DFT results

PBE0@PBE predicts that the (110) surface of HfSiO4 in F-43m (11.7 Å film) has a valence band maximum below the vacuum level of 7.20 eV.